First-principles data

We ran PET-OMat-S (machine-learned potential) on Al2Sn2Se3S [Fmm2] (-4.5% uniaxial strain along [010]) (remark: without LO-TO splitting) and found that its highest phonon wavenumber at q = 0 (without LO–TO splitting) is 425 1/cm.
When HfZr₄ [Immm, orthorhombic] is calculated with PBEsol (remark: doubtful: the cells may differ in a second way, such as a distortion that only some of them made, so their differences needn't come from the stated change; without LO-TO splitting), the highest phonon wavenumber at q = 0 (without LO–TO splitting) is 171 1/cm.
When HgSb2S2Cl2 [C2/m] is calculated with r2SCAN (remark: without LO-TO splitting), the highest phonon wavenumber at q = 0 (without LO–TO splitting) is 310 1/cm.
When Ba₂AuSb [Fm-3m, cubic] is calculated with PBEsol (remark: without LO-TO splitting), the highest phonon wavenumber at q = 0 (without LO–TO splitting) is 102 1/cm.
When stannite Cu₂ZnSiTe₄ [I-42m, tetragonal] (+1.5% uniaxial strain along [110], other dimensions held) is calculated with PET-OMAD-S (machine-learned potential) (remark: without LO-TO splitting), the highest phonon wavenumber at q = 0 (without LO–TO splitting) is 335 1/cm.
We ran r2SCAN on In₃Al₂P₃Sb₂ [R3m, rhombohedral] (remark: without LO-TO splitting) and found that its highest phonon wavenumber at q = 0 (without LO–TO splitting) is 428 1/cm.
When A15 V₃Au is calculated with BLYP (remark: without LO-TO splitting), the highest phonon wavenumber at q = 0 (without LO–TO splitting) is 217 1/cm.
When LuLi5F8 [I-4m2] is calculated with HSE06 (remark: without LO-TO splitting), the highest phonon wavenumber at q = 0 (without LO–TO splitting) is 557 1/cm.